{"formula": "GaHfS", "sg": "P4/nmm, no. 129", "xc": "DFT-r2SCAN", "absorption cross section per unit volume of a small sphere in water from 400 to 700 nm [μm²/μm³]": 16, "absorption cross section per unit volume of a small sphere in water from 700 to 1350 nm [μm²/μm³]": 8.1}
{"formula": "AgZn6Ga12", "sg": "R-3, no. 148", "xc": "DFT-r2SCAN", "absorption cross section per unit volume of a small sphere in water from 400 to 700 nm [μm²/μm³]": 6.1, "absorption cross section per unit volume of a small sphere in water from 700 to 1350 nm [μm²/μm³]": 1.6}
{"formula": "ScRhZn", "sg": "Cmcm, no. 63", "xc": "DFT-r2SCAN", "absorption cross section per unit volume of a small sphere in water from 400 to 700 nm [μm²/μm³]": 17, "absorption cross section per unit volume of a small sphere in water from 700 to 1350 nm [μm²/μm³]": 6.6}
{"formula": "SrY3", "sg": "P-6m2, no. 187", "xc": "DFT-r2SCAN", "absorption cross section per unit volume of a small sphere in water from 400 to 700 nm [μm²/μm³]": 22, "absorption cross section per unit volume of a small sphere in water from 700 to 1350 nm [μm²/μm³]": 5.7}